DFT results

an O vacancy with 2 N in place of 2 O beside it near the interface of amorphous HfO2 on amorphous InGaZn4O7 (0.2 Å into the amorphous HfO2 from interface 1) was studied in TASK (remark: one site in one model; a metastable level in HSE06; the glass itself may hold the carrier; involves a charge at which two N have bonded as N2 or its anion; the defect moves or rebonds away from this site; its depth differs with its charge; the same calculation in HSE06 missed its lab check), where its +5/+4 trap level above the valence band edge of amorphous InGaZn₄O₇ equals 2.04 eV. N on O's site with added H near the interface of amorphous Al2O3 on amorphous InGaZn4O7 (0.3 Å into the amorphous Al2O3 from interface 1) was studied in r²SCAN (remark: one site in one model; one charge is only metastable; the glass itself may hold the carrier; the same calculation in HSE06 missed its lab check), where its +2/+1 trap level above the valence band edge of amorphous InGaZn₄O₇ equals -0.17 eV.